- Nb4CrMoB4 (space group P4/m): DFT (PBEsol) volume per atom 11.6 Å3/atom
- PtRu (space group P4/mmm, no. 123): SCAN+rVV10 volume per atom 13.9 Å3/atom
- ordered Hg₀.₄Zn₀.₆Te (space group I4̄m2, no. 119), +3% biaxial strain parallel to (001): rev-vdW-DF2 volume per atom 32.2 Å3/atom
- Br₃PbRb (space group Pnma, no. 62): DFT (r2SCAN) volume per atom 36.0 Å3/atom